DFT results

zirconium titanium vanadium nitride (Zr₂Ti₄VN₇) [#44], C substitutional on N (C_N) (site 2 of 7), with 7.14% carbon by HSE06 => electronic DOS in a window of about ±0.4 eV centered on the Fermi energy 0.344 states/eV per atom
intermetallic Ba₅Ga₂Al₃Sn [#187], Tl substitutional on Ga (Tl_Ga), 1 of 6 replaced by HSE06 => electronic DOS in a window of about ±0.4 eV centered on the Fermi energy 0.348 states/eV per atom
MgCu2O3 [Pmmn], Ta substituting for Mg, 1 in 8 by r²SCAN => electronic DOS in a window of about ±0.4 eV centered on the Fermi energy 0.418 states/eV per atom
HfZrCN [#156], neutral vacant N site (Va_N) (next to 6 Zr), periodic cell with 32 atoms by OFR2 => electronic DOS in a window of about ±0.4 eV centered on the Fermi energy 0.271 states/eV per atom
intermetallic Zr₆RhSn [#200], neutral vacant Rh site (Va_Rh), periodic cell with 32 atoms by PBEsol => electronic DOS in a window of about ±0.4 eV centered on the Fermi energy 1.083 states/eV per atom
intermetallic HfCuGaAl [#47], In substitutional on Ga (In_Ga), 1 of 8 replaced by r²SCAN => electronic DOS in a window of about ±0.4 eV centered on the Fermi energy 0.336 states/eV per atom
intermetallic YbNi₄Cd [#216] by PBEsol (remark: doubtful) => electronic DOS in a window of about ±0.4 eV centered on the Fermi energy 2.846 states/eV per atom, spin polarisation of the electronic states near the Fermi level -19.24 %
intermetallic Mg₁₄NbBi [#187], neutral vacant Mg site (Va_Mg) (next to 1 Bi, 10 Mg and 1 Nb), periodic cell with 48 atoms by HSE06 => electronic DOS in a window of about ±0.4 eV centered on the Fermi energy 0.404 states/eV per atom
intermetallic Co₃IrAl₄ [#47] by LDA => electronic DOS in a window of about ±0.4 eV centered on the Fermi energy 0.451 states/eV per atom
Pt2GeSi [Pmc21], neutral Pt vacancy (site 2 of 4), 32-atom cell by HSE06 => electronic DOS in a window of about ±0.4 eV centered on the Fermi energy 0.209 states/eV per atom
PtCu3 [Pm-3m] by HSE06 => electronic DOS in a window of about ±0.4 eV centered on the Fermi energy 0.286 states/eV per atom
TaNb5As2P4 [Cm], neutral As vacancy (site 1 of 2), 36-atom cell by HSE06 => electronic DOS in a window of about ±0.4 eV centered on the Fermi energy 0.251 states/eV per atom
intermetallic Zr₂AuAg [#139], In substitutional on Au (In_Au), 1 of 8 replaced by LDA => electronic DOS in a window of about ±0.4 eV centered on the Fermi energy 0.964 states/eV per atom
intermetallic Ta₃W [#166], neutral Ta-on-W antisite (Ta_W), periodic cell with 32 atoms by r2SCAN+SOC => electronic DOS in a window of about ±0.4 eV centered on the Fermi energy 1.048 states/eV per atom
Mo2NbVSe8 [Pmm2] by PBEsol => electronic DOS in a window of about ±0.4 eV centered on the Fermi energy 0.580 states/eV per atom, largest atomic spin magnetic moment 0.000 Bohr magnetons
Ti6PtIn [Pm-3], neutral C interstitial, 32-atom cell by PBEsol => electronic DOS in a window of about ±0.4 eV centered on the Fermi energy 1.103 states/eV per atom